{"compound": "Ac3SbSe3", "space_group": "R3c", "method": "r2SCAN+rVV10", "volumetric mass density [g/cm^3]": 7.96, "E_compound − E_competing phases [meV per atom]": 0, "E_coh per atom [eV atom⁻¹]": 5.33}
{"compound": "F₆SrTh", "space_group": "P4₂/m, No. 84", "system": "non-spin-polarized", "method": "r2SCAN+rVV10", "volumetric mass density [g/cm^3]": 5.74, "E_coh per atom [eV atom⁻¹]": 6.09}
{"compound": "GeF2", "space_group": "Pbcn", "method": "r2SCAN+rVV10", "volumetric mass density [g/cm^3]": 4.01, "E_compound − E_competing phases [meV per atom]": 39, "E_coh per atom [eV atom⁻¹]": 4.13, "experimental value": "GeF2 (P212121): cohesive energy = 4.19 eV per atom (heats of formation); GeF2 (orthorhombic, P212121): density = 3.64 g/cm³ (298 K)"}
{"compound": "Ba₄FeO₅", "space_group": "Pmmm, No. 47", "method": "r2SCAN+U", "volumetric mass density [g/cm^3]": 5.96}
{"compound": "Au₅CdGd", "space_group": "I-4m2, No. 119", "method": "r2SCAN", "volumetric mass density [g/cm^3]": 15.04, "E_compound − E_competing phases [meV per atom]": 10, "E_coh per atom [eV atom⁻¹]": 3.65, "DOS at the Fermi level [per eV per atom]": 0.35}
{"compound": "half-Heusler LiMgSb", "method": "r2SCAN", "volumetric mass density [g/cm^3]": 3.52, "E_compound − E_competing phases [meV per atom]": 215, "E_coh per atom [eV atom⁻¹]": 2.43}
{"compound": "MgMnS₂", "space_group": "Pbcn, No. 60", "method": "r2SCAN", "volumetric mass density [g/cm^3]": 3.40, "E_compound − E_competing phases [meV per atom]": 49, "E_coh per atom [eV atom⁻¹]": 4.06}
{"compound": "FLi", "space_group": "R3m, No. 160", "method": "r2SCAN", "volumetric mass density [g/cm^3]": 2.70, "E_compound − E_competing phases [meV per atom]": 26, "E_coh per atom [eV atom⁻¹]": 4.37, "experimental value": "FLi (NaCl structure, Fm-3m): cohesive energy = 4.39 eV per atom; FLi (NaCl type, Fm-3m): density = 2.64 g/cm³"}
{"compound": "Rb3Cu8S6", "space_group": "C2/m", "method": "r2SCAN", "volumetric mass density [g/cm^3]": 4.87, "E_compound − E_competing phases [meV per atom]": 27, "E_coh per atom [eV atom⁻¹]": 3.62, "DOS at the Fermi level [per eV per atom]": 0.34}
{"compound": "F₂KNi", "space_group": "P4/mmm, No. 123", "method": "r2SCAN+U", "volumetric mass density [g/cm^3]": 3.81, "E_compound − E_competing phases [meV per atom]": 360}
{"compound": "Co₂Y", "space_group": "P6/mmm, No. 191", "system": "non-spin-polarized", "method": "r2SCAN", "volumetric mass density [g/cm^3]": 6.83, "E_coh per atom [eV atom⁻¹]": 4.41, "DOS at the Fermi level [per eV per atom]": 2.423}
{"compound": "Mg₄Sb₂Te", "space_group": "Fd-3m, No. 227", "method": "PBE", "volumetric mass density [g/cm^3]": 3.52, "E_coh per atom [eV atom⁻¹]": 2.42}
{"compound": "Na₂PdS₂", "space_group": "Cmc2₁, No. 36", "method": "r2SCAN+rVV10", "volumetric mass density [g/cm^3]": 3.67, "E_compound − E_competing phases [meV per atom]": -36, "E_coh per atom [eV atom⁻¹]": 3.56}
{"compound": "F₇Gd₂Na", "space_group": "P2₁, No. 4", "method": "PBE", "volumetric mass density [g/cm^3]": 5.63, "E_compound − E_competing phases [meV per atom]": 14, "E_coh per atom [eV atom⁻¹]": 5.44}
{"compound": "F₇MoTc", "space_group": "Cmmm, No. 65", "method": "r2SCAN+U", "volumetric mass density [g/cm^3]": 4.25}
{"compound": "AcCl₆La", "space_group": "P-1, No. 2", "method": "r2SCAN+rVV10", "volumetric mass density [g/cm^3]": 4.37, "E_compound − E_competing phases [meV per atom]": 3, "E_coh per atom [eV atom⁻¹]": 4.91}